DFT results

Calculations on HfPdGa (P-62c) with r²SCAN yield an average on-site force constant of Hf of 134 N/m, an average on-site force constant of Pd of 141 N/m and an average on-site force constant of Ga of 118 N/m.

Calculations on LaAsO3 (P21/m) with r²SCAN yield an average on-site force constant of La of 145 N/m, an average on-site force constant of As of 461 N/m and an average on-site force constant of O of 190 N/m.

With r²SCAN, we obtain for Na2CaV4O12 (P4/nbm) an average on-site force constant of Na of 45 N/m, an average on-site force constant of Ca of 107 N/m, an average on-site force constant of V of 778 N/m and an average on-site force constant of O of 258 N/m.

Calculations on Cu3NbSeS3 (R3m) with r²SCAN yield an average on-site force constant of Cu of 76 N/m, an average on-site force constant of Nb of 408 N/m, an average on-site force constant of Se of 142 N/m and an average on-site force constant of S of 158 N/m.

With r²SCAN+rVV10, we obtain for Ca3Cu2O4Br2 (I4/mmm) an average on-site force constant of Ca of 104 N/m, an average on-site force constant of Cu of 248 N/m, an average on-site force constant of O of 159 N/m and an average on-site force constant of Br of 55 N/m.

Calculations on Y9In3N2 (P-3m1) with r²SCAN yield an average on-site force constant of Y of 98 N/m, an average on-site force constant of In of 67 N/m and an average on-site force constant of N of 113 N/m.

Calculations on Co5RhO8 (R-3m) with r²SCAN+U yield an average on-site force constant of Co of 367 N/m, an average on-site force constant of Rh of 581 N/m and an average on-site force constant of O of 271 N/m.

With r²SCAN+rVV10, we obtain for ordered ZnTe0.5Se0.5 (P3m1) an average on-site force constant of Zn of 95 N/m, an average on-site force constant of Te of 140 N/m and an average on-site force constant of Se of 121 N/m.

Calculations on Bi2Sn2Te5 (P-3m1) with r²SCAN+rVV10 yield an average on-site force constant of Bi of 67 N/m, an average on-site force constant of Sn of 45 N/m and an average on-site force constant of Te of 63 N/m.

With r²SCAN+U, we obtain for CaNiPd3O8 (R-3m) an average on-site force constant of Ca of 104 N/m, an average on-site force constant of Ni of 185 N/m, an average on-site force constant of Pd of 623 N/m and an average on-site force constant of O of 227 N/m.

With r²SCAN, we obtain for MgGe(PO4)2 (C2/m) an average on-site force constant of Mg of 143 N/m, an average on-site force constant of Ge of 437 N/m, an average on-site force constant of P of 1032 N/m and an average on-site force constant of O of 375 N/m.

Calculations on MnF2 (Pa-3) with r²SCAN+U yield an average on-site force constant of Mn of 150 N/m and an average on-site force constant of F of 92 N/m.

With r²SCAN, we obtain for ordered CuGa0.5Al0.5O2 (P-3m1) an average on-site force constant of Cu of 170 N/m, an average on-site force constant of Ga of 315 N/m, an average on-site force constant of Al of 296 N/m and an average on-site force constant of O of 272 N/m.

Calculations on ordered CaTe0.8S0.2 (Immm) with r²SCAN+rVV10 yield an average on-site force constant of Ca of 68 N/m, an average on-site force constant of Te of 82 N/m and an average on-site force constant of S of 59 N/m.

Calculations on BaSrMgAsP (Cmc2_1) with r²SCAN+rVV10 yield an average on-site force constant of Ba of 64 N/m, an average on-site force constant of Sr of 84 N/m, an average on-site force constant of Mg of 83 N/m, an average on-site force constant of As of 87 N/m and an average on-site force constant of P of 93 N/m.

With r²SCAN, we obtain for CrAsTe (Pca2_1) an average on-site force constant of Cr of 148 N/m, an average on-site force constant of As of 133 N/m and an average on-site force constant of Te of 135 N/m.